According to r²SCAN, CsAcO2 (P63/mmc) has a magnetic moment per atom of 0.00 Bohr magnetons per atom.
At the a learned potential, quasi-harmonic to first order, on a structure that the potential relaxed and DFT didn't level, MnZnB4 (Pbam) shows a linear thermal expansion coefficient αc at room temperature calculated with a machine learning interatomic potential of 10.3 ×10⁻⁶ K⁻¹.
At the vdW-DF-cx level, delafossite AuAlO2 (R-3m) shows a magnetic moment per atom of 0.00 Bohr magnetons per atom.
At the r2SCAN+rVV10 level, CsPd4Bi5 (P-6m2) shows a formation energy of -0.32 eV per atom.
According to GGA-PBEsol, BaNiBeP2 (I-4m2) (wavelength: 800, thickness: 10) has a plasma energy (minimum over polarisation directions) of 3.27 eV, a second-largest principal plasma energy ħω_p as a fraction of the largest of 1, an optical reflectivity at a wavelength of 800 nm of 57 %, a −ε1/ε2 at 800 nm of 0.67, a CIELAB lightness of 61 and an a* value of -2.
At the r²SCAN level, ordered Sr0.5Ca0.5PdP (P-6m2) shows an atomic volume of 20.9 Å3/atom.
At the r²SCAN level, Hg3ZnSCl6 (R3) shows a formation energy of -0.80 eV per atom.
At the r2SCAN+D4 level, 2H-molybdenum diselenide shows an energy of exfoliation of 19.7 meV Å⁻².